{"compound": "polar o-HfO2 co-doped on the cation sublattice with Ba (6.25%) and Nb (12.5%)", "system": "stress-free, one quasi-random Hf26Nb4Ba2O64 cell, uniform polarization reversal through the tetragonal structure", "method": "DFT-r2SCAN", "remark": "not checked against measurements", "switching barrier [meV per formula unit]": 43.7, "energy of the reversed state relative to the start, with the dopants left in place [meV per formula unit]": -23.7, "spontaneous polarization (half the charge switched along c) [μC/cm²]": 50.1}
{"compound": "wurtzite-type Zn0.67Mg0.33O containing Si at 2.08% of cation sites and charge-balancing cation vacancies at 2.08% of cation sites", "system": "stress-free, one quasi-random Zn30Mg16SiO48 cell, lowest unconstrained path found for polarization reversal in 48 formula units", "method": "DFT-r2SCAN", "remark": "not checked against measurements", "switching barrier [meV per formula unit]": 44.9}
{"compound": "polar Pca2₁ phase of ZrO2 doped with N on 3.12% of anion sites and compensated by vacancies on 1.56% of O sites", "system": "(001) film at +2% biaxial strain, Zr32O61N2 cell, uniform polarization reversal with the polar and spacer layers swapping roles", "method": "DFT-r2SCAN", "remark": "not checked against measurements", "switching barrier [meV per formula unit]": 22.9, "energy of the reversed state relative to the start, with the dopants left in place [meV per formula unit]": 22.5, "spontaneous polarization (half the charge switched along c) [μC/cm²]": 39.3}
{"compound": "polar o-HfO2 co-doped on the cation sublattice with Mg (3.12%) and W (3.12%)", "system": "stress-free, one quasi-random Hf30MgWO64 cell, uniform polarization reversal through the tetragonal structure", "method": "DFT-PBEsol", "remark": "not checked against measurements; the tetragonal structure is no minimum here, so the path may pass by others", "switching barrier [meV per formula unit]": 70.0, "energy of the reversed state relative to the start, with the dopants left in place [meV per formula unit]": -1.0, "spontaneous polarization (half the charge switched along c) [μC/cm²]": 53.7}
{"compound": "Pca2₁ ZrO2 with 12.5% Sc on cation sites, compensated by vacancies on 3.12% of O sites", "system": "(001) film at 0% biaxial strain, one quasi-random Zr28Sc4O62 cell, uniform polarization reversal through the tetragonal structure", "method": "r2SCAN+rVV10", "remark": "not checked against measurements", "switching barrier [meV per formula unit]": 12.0, "energy of the reversed state relative to the start, with the dopants left in place [meV per formula unit]": 6.2, "spontaneous polarization (half the charge switched along c) [μC/cm²]": 40.1}
{"compound": "wurtzite-type ZnO containing La at 8.33% of cation sites and charge-balancing cation vacancies at 4.17% of cation sites", "system": "stress-free, one quasi-random Zn42La4O48 cell, uniform polarization reversal through the layered hexagonal structure", "method": "DFT-r2SCAN", "remark": "not checked against measurements", "switching barrier [meV per formula unit]": 126.7, "energy of the reversed state relative to the start, with the dopants left in place [meV per formula unit]": 16.4, "spontaneous polarization (half the charge switched along c) [μC/cm²]": 87.0}
{"compound": "wurtzite ZnO with Na on 4.17% of the cation sites and Y on 4.17% of the cation sites", "system": "stress-free, one quasi-random Zn44Na2Y2O48 cell, uniform polarization reversal through the layered hexagonal structure", "method": "r2SCAN+rVV10", "remark": "not checked against measurements", "switching barrier [meV per formula unit]": 84.4, "energy of the reversed state relative to the start, with the dopants left in place [meV per formula unit]": 4.0, "spontaneous polarization (half the charge switched along c) [μC/cm²]": 80.0}
{"compound": "wurtzite-structure AlN containing 16.7 at.% zinc and 16.7 at.% silicon relative to total cations", "system": "(0001) film at +2% biaxial strain, one quasi-random Al32Zn8Si8N48 cell, uniform polarization reversal through the layered hexagonal structure", "method": "DFT (LDA)", "remark": "not checked against measurements", "switching barrier [meV per formula unit]": 350.4, "energy of the reversed state relative to the start, with the dopants left in place [meV per formula unit]": -0.2, "spontaneous polarization (half the charge switched along c) [μC/cm²]": 130.5}
{"compound": "Pca2₁ Hf0.5Zr0.5O2 with 6.25% Ho on cation sites, compensated by vacancies on 1.56% of O sites", "system": "stress-free, one quasi-random Hf15Zr15Ho2O63 cell, uniform polarization reversal through the tetragonal structure", "method": "DFT (LDA)", "remark": "not checked against measurements", "switching barrier [meV per formula unit]": 39.6, "energy of the reversed state relative to the start, with the dopants left in place [meV per formula unit]": 14.3, "spontaneous polarization (half the charge switched along c) [μC/cm²]": 51.5}
{"compound": "Lu-doped wurtzite GaN with Lu on 33.3% of cation sites", "system": "(0001) film at -1% biaxial strain, one quasi-random Ga32Lu16N48 cell, lowest unconstrained path found for polarization reversal in 48 formula units", "method": "r2SCAN+rVV10", "remark": "not checked against measurements", "switching barrier [meV per formula unit]": 79.4}
{"compound": "wurtzite-structure GaN containing 8.33 at.% zinc and 8.33 at.% titanium relative to total cations", "system": "(0001) film at +2% biaxial strain, one quasi-random Ga40Zn4Ti4N48 cell, lowest unconstrained path found for polarization reversal in 48 formula units", "method": "HSE06 on r2SCAN+rVV10 geometries", "remark": "not checked against measurements", "switching barrier [meV per formula unit]": 88.3}
{"compound": "Mg-doped wurtzite ZnS with Mg on 50% of cation sites", "system": "stress-free, one quasi-random Zn24Mg24S48 cell, lowest unconstrained path found for polarization reversal in 48 formula units", "method": "DFT-PBEsol", "remark": "not checked against measurements", "switching barrier [meV per formula unit]": 62.0}
{"compound": "polar o-Hf0.5Zr0.5O2 co-doped on the cation sublattice with Y (9.38%) and V (9.38%)", "system": "stress-free, one quasi-random Hf13Zr13Y3V3O64 cell, lowest unconstrained path found for polarization reversal in 32 formula units", "method": "DFT (LDA)", "remark": "not checked against measurements; the polar phase is strongly distorted; the path passes a structure below both polar states", "switching barrier [meV per formula unit]": 15.2}
{"compound": "Pca2₁ Hf0.25Zr0.75O2 with 6.25% Al on cation sites, compensated by vacancies on 1.56% of O sites", "system": "stress-free, one quasi-random Zr23Hf7Al2O63 cell, uniform polarization reversal with the polar and spacer layers swapping roles", "method": "DFT (LDA)", "remark": "not checked against measurements", "switching barrier [meV per formula unit]": 33.2, "energy of the reversed state relative to the start, with the dopants left in place [meV per formula unit]": 28.3, "spontaneous polarization (half the charge switched along c) [μC/cm²]": 43.5}
{"compound": "wurtzite-structure GaN containing 4.17 at.% strontium and 4.17 at.% silicon relative to total cations", "system": "stress-free, one quasi-random Ga44Sr2Si2N48 cell, lowest unconstrained path found for polarization reversal in 48 formula units", "method": "DFT-PBEsol", "remark": "not checked against measurements", "switching barrier [meV per formula unit]": 104.0}
{"compound": "Sr-substituted polar orthorhombic HfO2 with Sr on 3.12% of cation sites, having compensating vacancies on 1.56% and uncompensated vacancies on 3.12% of its O sites", "system": "stress-free, one quasi-random Hf31SrO61 cell, uniform polarization reversal with oxygen crossing the cation planes, through Pbcm", "method": "DFT (LDA)", "remark": "not checked against measurements", "switching barrier [meV per formula unit]": 150.7, "energy of the reversed state relative to the start, with the dopants left in place [meV per formula unit]": 13.3, "spontaneous polarization (half the charge switched along c) [μC/cm²]": 65.1}
{"compound": "Pca2₁ HfO2 with 6.25% Sr on cation sites, compensated by vacancies on 3.12% of O sites", "system": "(111) film at +2% biaxial strain, one quasi-random Hf30Sr2O62 cell, lowest unconstrained path found for polarization reversal in 32 formula units", "method": "r2SCAN+rVV10", "remark": "not checked against measurements; the polar phase is strongly distorted; the saddle is unconfirmed", "switching barrier [meV per formula unit]": 36.4}
{"compound": "polar orthorhombic (Pca21) Hf0.5Zr0.5O2 with Lu on 6.25% of the cation sites and compensating vacancies on 1.56% of the O sites", "system": "(111) film at 0% biaxial strain, one quasi-random Hf15Zr15Lu2O63 cell, lowest unconstrained path found for polarization reversal in 32 formula units", "method": "DFT-PBEsol", "remark": "not checked against measurements; its saddle is one of uniform reversal", "switching barrier [meV per formula unit]": 40.8}
{"compound": "(C, O)-codoped wurtzite Al0.75Sc0.25N (2.08% and 2.08% of anion sites, respectively)", "system": "stress-free, one quasi-random Al36Sc12CN46O cell, uniform polarization reversal through the layered hexagonal structure", "method": "HSE06 on r2SCAN+rVV10 geometries", "remark": "not checked against measurements", "switching barrier [meV per formula unit]": 113.3}
{"compound": "wurtzite-structure Al0.67Sc0.33N containing 4.17 at.% zinc and 4.17 at.% silicon relative to total cations", "system": "stress-free, one quasi-random Al28Sc16Si2Zn2N48 cell, uniform polarization reversal through the layered hexagonal structure", "method": "HSE06 on r2SCAN+rVV10 geometries", "remark": "not checked against measurements", "switching barrier [meV per formula unit]": 88.3}
{"compound": "wurtzite Al0.75Sc0.25N with O on 6.25% of the anion sites and compensating vacancies on 2.08% of the cation sites", "system": "(0001) film at -2% biaxial strain, one quasi-random Al35Sc12N45O3 cell, uniform polarization reversal through the layered hexagonal structure", "method": "DFT (LDA)", "remark": "not checked against measurements", "switching barrier [meV per formula unit]": 385.8, "energy of the reversed state relative to the start, with the dopants left in place [meV per formula unit]": 9.4}
{"compound": "Ca-doped wurtzite ZnO with Ca on 25% of cation sites", "system": "(0001) film at -2% biaxial strain, one quasi-random Zn36Ca12O48 cell, lowest unconstrained path found for polarization reversal in 48 formula units", "method": "HSE06 on r2SCAN+rVV10 geometries", "remark": "not checked against measurements", "switching barrier [meV per formula unit]": 41.4}
{"compound": "Fe-doped wurtzite AlN with Fe on 4.17% of cation sites", "system": "stress-free, one quasi-random Al46Fe2N48 cell, uniform polarization reversal through the layered hexagonal structure", "method": "DFT-r2SCAN", "remark": "not checked against measurements", "switching barrier [meV per formula unit]": 230.2, "energy of the reversed state relative to the start, with the dopants left in place [meV per formula unit]": 0.0, "spontaneous polarization (half the charge switched along c) [μC/cm²]": 134.4}
{"compound": "wurtzite-structure AlN containing 4.17 at.% lithium and 4.17 at.% phosphorus relative to total cations", "system": "stress-free, one quasi-random Al44Li2P2N48 cell, uniform polarization reversal through the layered hexagonal structure", "method": "DFT-r2SCAN", "remark": "not checked against measurements", "switching barrier [meV per formula unit]": 234.1, "energy of the reversed state relative to the start, with the dopants left in place [meV per formula unit]": 3.9, "spontaneous polarization (half the charge switched along c) [μC/cm²]": 135.7}